{"compound": "gas-phase dissociative electron attachment e⁻ + TaCl(OEt) → TaCl + OEt⁻", "method": "B2GP-PLYP-D3(BJ)//ωB97X-D3(BJ)", "remark": "not checked against measurements; a ground state's spin is unsure; spin-contaminated", "thermochemical reaction threshold ΔE(0 K) [eV]": 3.99}
{"compound": "the gas-phase dissociative ionization e⁻ + ZrCl2Br2 → ZrClBr2⁺ + Cl + 2 e⁻", "method": "r2SCAN-D4//ωB97X-D3(BJ)", "remark": "not checked against measurements", "thermochemical reaction threshold ΔE(0 K) [eV]": 12.58}
{"compound": "gas-phase dissociative electron attachment e⁻ + MoO2(NMe2)2 → MoO2(NMe2)⁻ + NMe2", "method": "ωB97M-V//ωB97X-D3(BJ)", "remark": "not checked against measurements", "thermochemical reaction threshold ΔE(0 K) [eV]": 1.63}
{"compound": "electron-induced heterolytic dissociation MoBr₂(CO)₄ → MoBr₂(CO)₃⁻ + CO⁺ in the gas phase", "method": "B2GP-PLYP-D3(BJ)//ωB97X-D3(BJ)", "remark": "not checked against measurements", "thermochemical reaction threshold ΔE(0 K) [eV]": 11.67}
{"compound": "gas-phase dissociative ionization e⁻ + BBr3(py) → BBr2(py) + Br⁺ + 2 e⁻", "system": "py: pyridine", "method": "r2SCAN-D4//ωB97X-D3(BJ)", "remark": "not checked against measurements", "thermochemical reaction threshold ΔE(0 K) [eV]": 14.65}
{"compound": "gas-phase dissociative electron attachment e⁻ + InMe(vinyl) → In(vinyl)⁻ + CH3", "method": "ωB97M-V//ωB97X-D3(BJ)", "remark": "not checked against measurements", "thermochemical reaction threshold ΔE(0 K) [eV]": 0.89}
{"compound": "gas-phase dissociative ionization e⁻ + AlBr3(NHMe2) → AlBr3 + HNMe2⁺ + 2 e⁻", "method": "B2GP-PLYP-D3(BJ)//ωB97X-D3(BJ)", "remark": "not checked against measurements", "thermochemical reaction threshold ΔE(0 K) [eV]": 10.04}
{"compound": "ion-pair production in the gas phase (e + POCl₃ → PCl₃⁺ + O⁻ + e)", "method": "B2GP-PLYP-D3(BJ)//ωB97X-D3(BJ)", "remark": "not checked against measurements", "thermochemical reaction threshold ΔE(0 K) [eV]": 13.51}
{"compound": "the gas-phase dissociative electron attachment e⁻ + RuH(PF3) → RuH + PF3⁻", "method": "ωB97M-V//ωB97X-D3(BJ)", "remark": "not checked against measurements", "thermochemical reaction threshold ΔE(0 K) [eV]": 2.29}
{"compound": "gas-phase dissociative electron attachment e⁻ + ReO(NMe2) → ReO + NMe2⁻", "method": "CCSD(T)//ωB97X-D3(BJ)", "remark": "not checked against measurements; some of this molecule's thresholds have a large triples correction; a ground state's spin is unsure; lacks the spin-orbit correction", "thermochemical reaction threshold ΔE(0 K) [eV]": 3.38}
{"compound": "dissociative electron capture by gaseous CoS₂ to give CoS + S⁻", "method": "ωB97M-V//ωB97X-D3(BJ)", "remark": "not checked against measurements; a ground state's spin is unsure", "thermochemical reaction threshold ΔE(0 K) [eV]": 0.44}
{"compound": "ion-pair production in the gas phase (e + BHI₂ → BI₂⁺ + H⁻ + e)", "method": "ωB97M-V//ωB97X-D3(BJ)", "remark": "not checked against measurements", "thermochemical reaction threshold ΔE(0 K) [eV]": 10.36}
{"compound": "ion-pair production in the gas phase (e + SnH₂(NH₂) → SnH(NH₂)⁺ + H⁻ + e)", "method": "B2GP-PLYP-D3(BJ)//ωB97X-D3(BJ)", "remark": "not checked against measurements", "thermochemical reaction threshold ΔE(0 K) [eV]": 9.35}
{"compound": "ion-pair production in the gas phase (e + RuF₂Cl₂ → RuFCl₂⁺ + F⁻ + e)", "method": "CCSD(T)//ωB97X-D3(BJ)", "remark": "not checked against measurements; some of this molecule's thresholds have a large triples correction; a ground state's spin is unsure", "thermochemical reaction threshold ΔE(0 K) [eV]": 9.62}
{"compound": "gas-phase dissociative ionization e⁻ + InMe2(CH2SiMe3) → InMe2 + CH2SiMe3⁺ (rearranged) + 2 e⁻", "method": "ωB97M-V//ωB97X-D3(BJ)", "remark": "not checked against measurements", "thermochemical reaction threshold ΔE(0 K) [eV]": 9.15}
{"compound": "gas-phase dissociative ionization e⁻ + GeCl2(PMe3) → GeCl(PMe3) + Cl⁺ + 2 e⁻", "method": "B2GP-PLYP-D3(BJ)//ωB97X-D3(BJ)", "remark": "not checked against measurements", "thermochemical reaction threshold ΔE(0 K) [eV]": 16.85}
{"compound": "OsO₃⁻ + O dissociation channel of electron attachment to an isolated OsO₄ molecule", "method": "PBE0-D3(BJ)//ωB97X-D3(BJ)", "remark": "not checked against measurements", "thermochemical reaction threshold ΔE(0 K) [eV]": 2.01}
{"compound": "the gas-phase dissociative ionization e⁻ + Ir(hfac) → Ir + hfac⁺ (rearranged) + 2 e⁻", "system": "hfac: hexafluoroacetylacetonato", "method": "ωB97M-V//ωB97X-D3(BJ)", "remark": "not checked against measurements; includes a large, rough spin-orbit shift", "thermochemical reaction threshold ΔE(0 K) [eV]": 13.33}
{"compound": "gas-phase dissociative ionization e⁻ + nPr → C2H5 + CH2⁺ + 2 e⁻", "system": "parent molecule: propyl radical", "method": "B2GP-PLYP-D3(BJ)//ωB97X-D3(BJ)", "remark": "not checked against measurements", "thermochemical reaction threshold ΔE(0 K) [eV]": 14.37}
{"compound": "gas-phase ion-pair formation e⁻ + SiI(NMe2)2 → Si(NMe2)2⁺ + I⁻ + e⁻", "method": "r2SCAN-D4//ωB97X-D3(BJ)", "remark": "not checked against measurements", "thermochemical reaction threshold ΔE(0 K) [eV]": 6.01}
{"compound": "gas-phase ion-pair formation e⁻ + ZnMe(OCH2CF3) → Zn(OCH2CF3)⁻ + CH3⁺ + e⁻", "method": "PBE0-D3(BJ)//ωB97X-D3(BJ)", "remark": "not checked against measurements", "thermochemical reaction threshold ΔE(0 K) [eV]": 11.11}
{"compound": "gas-phase ion-pair formation e⁻ + Te(vinyl)Cl → TeCl⁻ + C2H3⁺ + e⁻", "method": "PBE0-D3(BJ)//ωB97X-D3(BJ)", "remark": "not checked against measurements", "thermochemical reaction threshold ΔE(0 K) [eV]": 9.04}
{"compound": "gas-phase dissociative electron attachment e⁻ + PH2(vinyl) → PH(vinyl) + H⁻", "method": "PBE0-D3(BJ)//ωB97X-D3(BJ)", "remark": "not checked against measurements", "thermochemical reaction threshold ΔE(0 K) [eV]": 2.49}
{"compound": "gas-phase dissociative ionization e⁻ + Hf(EtCp)(NMe2) → Hf(EtCp) + NMe2⁺ + 2 e⁻", "method": "r2SCAN-D4//ωB97X-D3(BJ)", "remark": "not checked against measurements; a ground state's spin is unsure; the ion is taken intact, though it has a lower isomer", "thermochemical reaction threshold ΔE(0 K) [eV]": 12.35}
{"compound": "CuF⁻ + Cl dissociation channel of electron attachment to an isolated CuFCl molecule", "method": "CCSD(T)//ωB97X-D3(BJ)", "remark": "not checked against measurements", "thermochemical reaction threshold ΔE(0 K) [eV]": 1.61}
{"compound": "ionizing electron–CrO₂(OH) collision in the gas phase that yields the CrO₂ cation, a neutral OH fragment and 2 free electrons", "method": "PBE0-D3(BJ)//ωB97X-D3(BJ)", "remark": "not checked against measurements; the double hybrid and the other functionals disagree", "thermochemical reaction threshold ΔE(0 K) [eV]": 13.72}
{"compound": "gas-phase dissociative ionization e⁻ + HfCp(OMe) → Hf(OMe) + Cp⁺ + 2 e⁻", "method": "PBE0-D3(BJ)//ωB97X-D3(BJ)", "remark": "not checked against measurements", "thermochemical reaction threshold ΔE(0 K) [eV]": 12.54}
{"compound": "the gas-phase dissociative electron attachment e⁻ + TiEtCl → TiCl + C2H5⁻", "method": "CCSD(T)//ωB97X-D3(BJ)", "remark": "not checked against measurements", "thermochemical reaction threshold ΔE(0 K) [eV]": 2.93}
{"compound": "IrBr⁻ + Br dissociation channel of electron attachment to an isolated IrBr₂ molecule", "method": "PBE0-D3(BJ)//ωB97X-D3(BJ)", "remark": "not checked against measurements; a ground state's spin is unsure", "thermochemical reaction threshold ΔE(0 K) [eV]": 1.57}
{"compound": "the gas-phase dissociative ionization e⁻ + MoCl5(SH) → MoCl5 + SH⁺ + 2 e⁻", "method": "ωB97M-V//ωB97X-D3(BJ)", "remark": "not checked against measurements", "thermochemical reaction threshold ΔE(0 K) [eV]": 10.83}
{"compound": "gas-phase dissociative electron attachment e⁻ + nOctSH → CH3CH2CH2CH2CH2CH2CH2CH2S⁻ + H", "system": "parent molecule: 1-octanethiol", "method": "ωB97M-V//ωB97X-D3(BJ)", "remark": "not checked against measurements", "thermochemical reaction threshold ΔE(0 K) [eV]": 1.70}
{"compound": "gas-phase reaction e + GeI₃ → GeI₂ + I⁺ + 2e", "method": "PBE0-D3(BJ)//ωB97X-D3(BJ)", "remark": "not checked against measurements", "thermochemical reaction threshold ΔE(0 K) [eV]": 11.57}